Computed values

compound & system & functional & shortest Al-Ni distance (adsorbate Al, surface Ni) [angstrom] & shortest bond from adsorbate Al to surface Al [angstrom] & shortest H-Ni distance (adsorbate H, surface Ni) [angstrom] & Al–N bond length in the adsorbate [angstrom] & longest intra-adsorbate C-N bond length [angstrom] & Al–C bond length in the adsorbate [angstrom] \\
\hline
AlH[MeC(NMe)2] on NiAl(110) with Al/Ni termination & Me-amd: N,N'-dimethylacetamidinate & rev-vdW-DF2 & 2.37 & 2.87 & 1.57 & 1.93 & 1.45 & 2.35 \\